Q: What does WC give for W₃PN₂ in R32?
A: The density of states within about 0.4 eV of the Fermi level is 0.549 states/eV per atom.

Q: What does DFT (r2SCAN) give for a neutral B self-interstitial in V₂ScB₆ in P6/mmm (supercell size: 27 atoms)?
A: The density of states within about 0.4 eV of the Fermi level is 0.324 states/eV per atom.

Task: estimate the BEEF-vdW result for diiron silicide in P3̄m1.
Answer: density of states within about 0.4 eV of the Fermi level 0.670 states/eV per atom, spin polarisation near the Fermi level 25.15 % and largest spin moment on one atom 2.590 μB

Q: What does DFT (PBEsol) give for CuCo₃Y₈S₄ in Cm?
A: The density of states within about 0.4 eV of the Fermi level is 0.670 states/eV per atom and the energy of mixing from Y2CuS and Y2CoS in the Cmcm structure is 2.569 meV/atom.

Q: What does TPSS give for a neutral Al-on-Ni antisite in Al₅Ni in I4/mcm (supercell size: 48 atoms)?
A: The density of states within about 0.4 eV of the Fermi level is 0.300 states/eV per atom.

Q: What does MS-B86bl give for ordered YIn₀.₅Ga₀.₅Al₂ in P4/mmm?
A: The density of states within about 0.4 eV of the Fermi level is 0.336 states/eV per atom.

Task: estimate the DFT (r2SCAN) result for Rh₁₄FeMo in P4/mmm (remark: doubtful).
Answer: density of states within about 0.4 eV of the Fermi level 1.105 states/eV per atom, spin polarisation near the Fermi level 1.75 % and largest spin moment on one atom 3.431 μB

Q: What does DFT (r2SCAN) give for a neutral Zr-on-Hf antisite in ordered Hf₀.₂Zr₀.₈C in I4/mmm (supercell size: 50 atoms)?
A: The density of states within about 0.4 eV of the Fermi level is 0.125 states/eV per atom.

Task: estimate the DFT (LDA) result for Si substituting for Ni in Zr3NiO in Cmcm (1 in 6).
Answer: density of states within about 0.4 eV of the Fermi level 0.736 states/eV per atom

Task: estimate the DFT (PBEsol) result for a neutral In vacancy (next to 2 Al and 10 In) in ordered In₀.₈₇₅Al₀.₁₂₅ in Fm3̄m (supercell size: 32 atoms) (remark: doubtful).
Answer: density of states within about 0.4 eV of the Fermi level 0.553 states/eV per atom

Q: What does DFT (PBEsol) give for PtMoHf₂ in Fm3̄m?
A: The density of states within about 0.4 eV of the Fermi level is 0.409 states/eV per atom.

Q: What does hybrid DFT (HSE06) give for Ga₆Hf₁₀C in P3̄1m?
A: The density of states within about 0.4 eV of the Fermi level is 0.496 states/eV per atom.

Task: estimate the DFT (r2SCAN) result for MnCr₅ in Cmmm.
Answer: density of states within about 0.4 eV of the Fermi level 0.962 states/eV per atom

Task: estimate the optB86b-vdW result for Ni replacing Ge in tungsten digermanide in I4/mmm (5.56% Ni doping).
Answer: density of states within about 0.4 eV of the Fermi level 0.376 states/eV per atom

Task: estimate the HISS result for a neutral Fe vacancy in Ni₃Pt₃Fe₂ in I4₁22 (supercell size: 32 atoms).
Answer: density of states within about 0.4 eV of the Fermi level 0.248 states/eV per atom, spin polarisation near the Fermi level -16.64 %, net spin moment of the cell 38.74 μB and largest spin moment on one atom 3.658 μB

Q: What does DFT (r2SCAN) give for SnSi5CGe5 in Cm?
A: The density of states within about 0.4 eV of the Fermi level is 0.078 states/eV per atom.